DFT results

According to r2SCAN, LaAg₆F₁₂ (space group R3̄) has a computed direct gap Eg^dir of 0.15 eV.